According to GW (G₀W₀@r2SCAN), PbSe (space group No. 63) has a computed band gap of 1.47 eV. Measurements on PbSe (Fm-3m) find a band gap of 0.28 eV (300 K).

According to DFT-HSE06, LiAcPuO6 (space group No. 149) has a computed band gap of 2.13 eV.

At the DFT-r2SCAN level, Ca2HoTaO6 (space group No. 14) (remark: 4f levels left out) shows a computed band gap of 4.61 eV.

At the DFT-r2SCAN level, La2YHfN4 (space group P2/m) shows a computed band gap of 0.00 eV.

At the DFT-HSE06 level, BSF (space group No. 38) shows a computed band gap of 3.60 eV.

According to r2SCAN+rVV10, AuBiSb (space group C2) has a computed band gap of 0.00 eV.

At the DFT-HSE06 level, FeTiAsO6 (space group P-31c) shows a computed band gap of 3.19 eV.

At the DFT-r2SCAN level, CaRh5P2 (space group Immm) shows a computed band gap of 0.00 eV.

According to DFT-HSE06, C13H14N4O4 (space group No. 2) has a computed band gap of 2.52 eV.

At the DFT-r2SCAN level, NiAlSi (space group No. 216) shows a computed band gap of 0.00 eV.

According to DFT-HSE06, Cs3NaAg2Bi2 (space group Pm) has a computed band gap of 1.20 eV.

At the DFT-HSE06 level, CaTcF6 (space group No. 149) shows a computed band gap of 4.53 eV.